Computed values

We ran DFT (r2SCAN) on the iron nickel boride Fe3NiB2 (space group Cmcm, #63) and found that its near-Fermi-level density of states (DOS, window half-width ≈ 0.4 eV) is 0.491 states/eV per atom, its spin polarization P close to the Fermi level is -39.49 % and its largest on-site spin moment is 2.533 μB.